- tetragonal tungsten trioxide (P4/ncc, no. 130), N replacing O (next to 1 W), 4.17% N: r²SCAN mean separation between the doped site and its nearest neighbour (NN) 1.800 Å